DFT results

Formula	Symmetry	System	Functional	Remark	E_f [eV atom⁻¹]	experiment
Sc3Ni2Ga	P4/mmm	-	BEEF-vdW	doubtful: it includes the strain energy of another functional's geometry	-0.55	-
ordered RbK0.5Na0.5CuAs	Pm	-	LDA	doubtful: it includes the strain energy of another functional's geometry	-0.30	-
Ge2Si5C	I-4	-	GGA-PBEsol	-	0.08	-
HgS	P4_2/mnm	-	GGA-PBEsol	-	-0.17	HgS (phase not stated): formation enthalpy = -58.16 kJ/mol (298 K)
Fe6AlGaB	P-6	-	MS-B86bl	doubtful: it includes the strain energy of another functional's geometry	-0.19	-
ordered Zr0.5Ti0.5Ge0.5Si1.5	C2	-	r2SCAN+rVV10	doubtful: it includes the strain energy of another functional's geometry	-0.49	-
ZnRe2O8	P-3m1	free-standing 2D crystal, 1 layer	rev-vdW-DF2	-	-1.58	-
ordered Mg0.25Cd0.5Zn0.25O	Cm	-	SevenNet-l3i5 (machine-learned potential)	-	-1.49	-
Li5Y3	Amm2	-	HSE06	doubtful	0.17	-
Sr2GeNAs	P2_1/m	-	HSE06	-	-0.78	-
MgSn3O4	C2/m	-	r2SCAN+D3(BJ)	-	-1.67	-
Sc3Cu7Zn2	R-3m	-	r²SCAN	-	-0.25	-